DFT results

According to r2SCAN, tetragonal K2CsAsO4 (I-42m) has a mean atomic volume of 20 Å³ per atom. According to PBEsol, orthorhombic Sn2Fe5Si (Cmmm) (remark: not the ground state) has a mean atomic volume of 13 Å³ per atom.